[r2SCAN] magnesium palladium selenide (MgPd5Se) (P4/mmm, No. 123): cell volume per atom = 16.0 A^3/atom